Calculated properties

[HISS] zinc-blende ZnSe (space group F-43m), Cr on Zn's site, net spin 3 μB at charge +1 and 4 μB at charge 0 (remark: this method missed its lab check): (1+/0) thermodynamic transition level above the valence band edge = 0.32 eV, (1+/0) thermodynamic transition level below the conduction band edge = 2.54 eV [experiment: ZnSe (F-43m): defect level above the valence band 0.46 eV (for Cr, donor (0/+), substitutional on cation site), defect level above the valence band 0.44 eV (for Cr, single donor (0/+))]
[HISS] β-Ga2O3 (space group C2/m), Mg on Ga's site next to a vacancy of Ga, on the Ga site with 4 O neighbours at a mean 1.84 Å and the Ga site with 6 O neighbours at a mean 2.00 Å, net spin 1 μB at charge +1 and 2 μB at charge 0, in a metastable form at charge +1 and 0 (remark: the same atoms are lower as another defect; may be a broken-symmetry spin state; one charge is never the lowest (negative U); the pair isn't bound at some charges; this method missed its lab check): (1+/0) thermodynamic transition level above the valence band edge = 1.74 eV, (1+/0) thermodynamic transition level below the conduction band edge = 3.65 eV
[HSE06 hybrid DFT] cubic CaF₂, gold incorporated on the calcium sublattice (AuCa) (remark: spin-orbit coupling matters here, and is left out; less sure for a partly filled d or f shell; the host's gap may be too narrow): (1+/0) thermodynamic transition level above the valence band edge = 2.87 eV, (1+/0) thermodynamic transition level below the conduction band edge = 6.57 eV, (0/1-) thermodynamic transition level above the valence band edge = 4.25 eV, (0/1-) thermodynamic transition level below the conduction band edge = 5.19 eV, (1-/3-) thermodynamic transition level above the valence band edge = 7.15 eV, (1-/3-) thermodynamic transition level below the conduction band edge = 2.30 eV
[r²SCAN+rVV10+SOC] vacancy of Mo beside O on Te's site in free-standing monolayer 2H-MoTe2 (remark: such values missed their lab check): (1+/0) thermodynamic transition level above the valence band edge = -0.10 eV, (1+/0) thermodynamic transition level below the conduction band edge = 1.13 eV, vacuum-referenced (+1/0) charge transition level = -5.04 eV, (0/1-) thermodynamic transition level above the valence band edge = 0.56 eV, (0/1-) thermodynamic transition level below the conduction band edge = 0.47 eV, vacuum-referenced (0/-1) charge transition level = -4.38 eV
[r2SCAN meta-GGA] added Co atom in a-Ta₂O₅, cell average, taking the minimum-energy configuration from each cell (remark: not checked against measurements; a learned potential made the glass; charge or spin leaves the guest in some cells; an electronic state is unsure): (1+/0) thermodynamic transition level above the valence band edge = 3.52 eV
[dielectric-dependent range-separated hybrid r²SCAN] P_N in free-standing monolayer β-ZrNCl (remark: such values missed their lab check): (2+/0) thermodynamic transition level above the valence band edge = 1.84 eV, (2+/0) thermodynamic transition level below the conduction band edge = 2.04 eV, vacuum-referenced (+2/0) charge transition level = -6.13 eV
[DD-r²SCAN] θ-Al2O3 (space group C2/m), Ga on Al's site next to Si on Al's site, in its lowest form at each charge (remark: not checked against measurements): (1+/1-) thermodynamic transition level above the valence band edge = 7.20 eV, dε(+1/-1)/dP, referenced to the VBM = 17 meV/GPa, pressure coefficient of the energy separation from the (+1/-1) level up to the CBM = 28 meV/GPa
[DD-r²SCAN] α-quartz SiO₂ (space group P3₂21), hydrogen interstitial paired with tin incorporated on the silicon sublattice (Hᵢ–Sn_Si), total magnetic moment 1 μB for q = 0 and 0 μB for q = -1 (remark: it has rearranged away from the named sites): (0/1-) thermodynamic transition level above the valence band edge = 6.21 eV, (0/1-) thermodynamic transition level below the conduction band edge = 4.37 eV
[G₀W₀@r²SCAN + r²SCAN+rVV10 relaxation energies] BiSbTe3 (space group P2/m), interstitial Ru, an ordered alloy (remark: an unsure finite-size correction; a lower state may be missing; spin-orbit coupling matters here, and is left out; less sure for a partly filled d or f shell; a charge may not be stable; not converged with the cell's size; not checked against measurements): (2+/1+) thermodynamic transition level above the valence band edge = 0.32 eV
[r2SCAN meta-GGA] monoclinic ZrO₂, interstitial oxygen paired with niobium incorporated on the zirconium sublattice (Oᵢ–Nb_Zr), charge-state-specific ground-state geometry (remark: not checked against measurements): (1-/2-) thermodynamic transition level above the valence band edge = 3.62 eV, dε(-1/-2)/dP, referenced to the VBM = 23 meV/GPa, pressure coefficient of the energy separation from the (-1/-2) level up to the CBM = -22 meV/GPa
[HISS] monoclinic HfO2 (space group P21/c), In on Hf's site next to Nb on Hf's site, net spin 0 μB at charge 0 and 1 μB at charge -1 (remark: this method missed its lab check): (0/1-) thermodynamic transition level above the valence band edge = 4.39 eV, (0/1-) thermodynamic transition level below the conduction band edge = 2.19 eV
[r²SCAN+rVV10 with HSE06 band edges] AlGaSb₂ (space group P4̄m2), silver incorporated on the gallium sublattice (AgGa), chemically ordered alloy (remark: spin-orbit coupling matters here, and is left out; less sure for a partly filled d or f shell; may be too deep; only probably shallow): (0/1-) thermodynamic transition level above the valence band edge = 0.13 eV, (0/1-) thermodynamic transition level below the conduction band edge = 0.96 eV
[HSE06 hybrid DFT] AlN, gold incorporated on the aluminum sublattice (AuAl), total magnetic moment 3 μB for q = +1 and 2 μB for q = 0: (1+/0) thermodynamic transition level above the valence band edge = 1.17 eV, (1+/0) thermodynamic transition level below the conduction band edge = 4.42 eV
[r²SCAN+rVV10 with HSE06 band edges] AlSb, boron interstitial (Bᵢ) (remark: a charge may not be stable; a lower state may be missing; spin-orbit coupling matters here, and is left out): (1-/2-) thermodynamic transition level above the valence band edge = 1.62 eV, (1-/2-) thermodynamic transition level below the conduction band edge = 0.13 eV
[r2SCAN meta-GGA] beta-Si₃N₄ (space group P6₃/m), vacancy on the nitrogen sublattice paired with oxygen incorporated on the nitrogen sublattice (VN–ON), 3-fold Si-coordinated N site (mean distance 1.73 Å) and 3-fold Si-coordinated N site (mean distance 1.74 Å), total magnetic moment 1 μB for q = -1 and 0 μB for q = -2 (remark: this method missed its lab check): (1-/2-) thermodynamic transition level above the valence band edge = 3.61 eV, (1-/2-) thermodynamic transition level below the conduction band edge = 1.38 eV
[rev-vdW-DF2] Zr on Se's site in free-standing monolayer 2H-WSe2 (remark: such values missed their lab check): (1+/0) thermodynamic transition level above the valence band edge = -0.06 eV, (1+/0) thermodynamic transition level below the conduction band edge = 1.66 eV, vacuum-referenced (+1/0) charge transition level = -5.37 eV
[DD-r²SCAN] rutile GeO₂, gold incorporated on the germanium sublattice (AuGe), overall spin moment 0 μB when the defect charge is +1, 1 μB when it is 0, metastable arrangement when it is 0: (1+/0) thermodynamic transition level above the valence band edge = 2.45 eV, (1+/0) thermodynamic transition level below the conduction band edge = 2.55 eV
[G₀W₀@r²SCAN + r²SCAN relaxation energies] BN (space group F4̄3m), silver interstitial (Agᵢ) (remark: a lower state may be missing; not converged with the cell's size; less sure for a partly filled d or f shell; an unsure finite-size correction; the host's gap may be too narrow; the guest may have taken a host atom's site; not checked against measurements): (2+/1+) thermodynamic transition level above the valence band edge = 1.05 eV
[r²SCAN with HSE06 band edges] rhombohedral TiBaO₃ (space group R3m), lithium incorporated on the barium sublattice (LiBa) (remark: the host's gap is unsure; the carriers probably lie mostly on the host's atoms; this method missed its lab check): (3+/2+) thermodynamic transition level above the valence band edge = 0.47 eV, (3+/2+) thermodynamic transition level below the conduction band edge = 3.49 eV, (2+/1-) thermodynamic transition level above the valence band edge = 0.74 eV, (2+/1-) thermodynamic transition level below the conduction band edge = 3.21 eV
[HISS] sphalerite (ZnS), germanium incorporated on the zinc sublattice (GeZn), total magnetic moment 1 μB for q = +1 and 0 μB for q = 0 (remark: this method missed its lab check): (1+/0) thermodynamic transition level above the valence band edge = 1.98 eV, (1+/0) thermodynamic transition level below the conduction band edge = 1.94 eV
[HISS] diamond cubic Si (space group Fd-3m), interstitial Si, net spin 0 μB at charge +2 and 1 μB at charge +1 (remark: one charge is never the lowest (negative U); this method missed its lab check): (2+/1+) thermodynamic transition level above the valence band edge = 0.84 eV, (2+/1+) thermodynamic transition level below the conduction band edge = 0.58 eV
[G₀W₀@r²SCAN + r²SCAN+rVV10 relaxation energies] stibnite Sb₂S₃, copper interstitial (Cuᵢ) (remark: a lower state may be missing; less sure for a partly filled d or f shell; not converged with the cell's size; not checked against measurements): (1+/1-) thermodynamic transition level above the valence band edge = 1.46 eV
[HSE06 hybrid DFT] AlGa₃P₄ (space group P4̄3m), silver incorporated on the gallium sublattice (AgGa), chemically ordered alloy (remark: less sure for a partly filled d or f shell): (0/1-) thermodynamic transition level above the valence band edge = 0.58 eV, (0/1-) thermodynamic transition level below the conduction band edge = 1.71 eV, (1-/2-) thermodynamic transition level above the valence band edge = 1.01 eV, (1-/2-) thermodynamic transition level below the conduction band edge = 1.28 eV
[HSE06 hybrid DFT] MgO, titanium incorporated on the magnesium sublattice paired with lithium incorporated on the magnesium sublattice (TiMg–LiMg), charge-state-specific ground-state geometry (remark: not checked against measurements): (1+/0) thermodynamic transition level above the valence band edge = 3.53 eV, dε(+1/0)/dP, referenced to the VBM = 5 meV/GPa, pressure coefficient of the energy separation from the (+1/0) level up to the CBM = 60 meV/GPa